Computed values

When the etch step (*Si)2SiF2 → the surface without it + SiF2(g) (SiF2 leaving; once the site has reacted with 1 F2) on Si(100)-(2×1), with one F on each dimer atom (1.18 nm² cell) is calculated with HSE06-D3(BJ)//r2SCAN+rVV10 with a ωB97M-V cluster correction (remark: r2SCAN+rVV10 missed its lab check on desorption), the reaction energy (to the separated products) is 3.06 eV and the desorption energy of the gaseous product is 0.49 eV.
We ran r2SCAN+rVV10//rev-vdW-DF2 on *CH2C(CH)O + *O → *CHC(CH)O + *OH on Ru(10-15) (remark: not checked against measurements) and found that its reaction energy (each species adsorbed separately) is 0.43 eV.
When SiHF2* dissociation to SiF2* + H* at the (110) surface of molybdenum is calculated with RPBE//rev-vdW-DF2 (remark: not checked against measurements), the reaction energy (each species adsorbed separately) is -0.09 eV.
When the reaction O-H* + MoCl5 → O-MoCl4* + HCl at a full inhibitor layer of (3-aminopropyl)triethoxysilane (bound by APTES + H* → SiC7H18NO2* + C2H6O; 1.4 per nm²) on amorphous SiO2 with 4.1 OH per 100 Å² of surface (1.45 nm² surface unit cell) is calculated with HSE06-D3(BJ)//r2SCAN+rVV10 (remark: not checked against measurements; one patch of a glass that a learned potential made; the slab has a lower form), the reaction energy (from the separated reactants to the adsorbed products) is -0.03 eV.
We ran RPBE//rev-vdW-DF2 on CHNH(a) → HCN(a) + H(a) on HfN(100)-Hf/N (remark: not checked against measurements; the program warned about an electronic state) and found that its reaction energy (each species adsorbed separately) is 0.04 eV.
We ran rev-vdW-DF2 on *HCOOH + *Cl → *HCOO + *HCl on Cu(111) (remark: not checked against measurements) and found that its reaction energy (each species adsorbed separately) is 0.76 eV.
We ran ωB97M-V//r2SCAN+rVV10 on the reaction Hf(NMe2)4 → HfC8H24N4(H)* (in which the surface's O-H bond parts, with what it took from the surface in brackets; Hf(NMe2)4 = tetrakis(dimethylamido)hafnium) at a full inhibitor layer of CF3COOH (bound by CF3COOH + OH* → C2O2F3* + H2O; 4.2 per nm²), less one molecule per cell, on amorphous HfO2 with 6.7 OH per 100 Å² of surface (1.19 nm² surface unit cell) (remark: not checked against measurements; one patch of a glass that a learned potential made) and found that its reaction energy (from the separated reactants to the adsorbed products) is -1.35 eV.
We ran rev-vdW-DF2//r2SCAN+rVV10 on the reaction Ge-H* + SiMe3(NMe2) → Ge-SiMe3* + HNMe2 (SiMe3(NMe2) = (dimethylamino)trimethylsilane) on Si0.5Ge0.5(100), with OH on each dimer's Si and H on its Ge, on alternate sides of the row (1.22 nm² surface unit cell) (remark: not checked against measurements; one random arrangement of the alloy) and found that its reaction energy (from the separated reactants to the adsorbed products) is -0.80 eV, its reaction energy (from the separated reactants to the separated products) is -0.04 eV and its desorption energy of the gaseous product is 0.76 eV.
When the reaction Mo(Cp)* + H* → Mo* + CpH* on Mo/Si-terminated tetragonal MoSi2(110) is calculated with RPBE//rev-vdW-DF2 (remark: this method puts whole depositions too far uphill), the reaction energy (each species adsorbed separately) is 1.76 eV.
We ran ωB97M-V//r2SCAN+rVV10 on the reaction C4H7O2* + H* → nPrCOOH at a full inhibitor layer of butanoic acid (bound by nPrCOOH + OH* → C4H7O2* + H2O; 4.5 per nm²) on amorphous Al2O3 with 7.2 OH per nm² (1.11 nm² cell) (remark: r2SCAN+rVV10 missed its lab check on layers' densities and losses; one patch of a glass that a learned potential made; other bonds change too; the slab has a lower form) and found that its reaction energy (to the separated products) is 2.50 eV and its desorption energy of the gaseous product is 1.44 eV.
We ran rev-vdW-DF2 on the reaction SiH4* + Cl* → SiH3* + HCl* on Si-terminated C54-TiSi2(111) precovered with 10.3 Cl per nm² (1.36 nm² cell) (remark: not checked against measurements; the surface itself rearranges; the layer rearranges into a lower form than its reference; an adsorbed state may be short-lived; the layer has a lower arrangement that the search missed; may include a further rebuilding of the surface) and found that its reaction energy (each species adsorbed separately) is 0.88 eV.
When NbBr_ads + H_ads -> Nb_ads + HBr_ads on NbSi2(10-12) (Si-terminated) is calculated with RPBE//rev-vdW-DF2 (remark: this method puts whole depositions too far uphill; the surface itself rearranges), the reaction energy (each species adsorbed separately) is 2.47 eV.
When the reaction Mo((CH3)3CN)2N* → Mo((CH3)3CN)N* + (CH3)3CN* on Mo/N-terminated β-Mo2N(001) is calculated with optB88-vdW//rev-vdW-DF2 (remark: this method puts whole depositions too far uphill; the program warned about an electronic state), the reaction energy (each species adsorbed separately) is 0.20 eV.